First-principles data

Si-site P near the boundary between SiO₂ and polar-face 4H-SiC, 2.3 Å into the amorphous SiO2 from interface 2, the C face, (000-1), of 4H-SiC against SiO2, at a site bonded to 1 C + 3 O / hybrid DFT (HSE06) (remark: one site in one model; this method missed its lab check) / A_iso(C-13) at the site of maximum spin density, q = 0: 106.3 MHz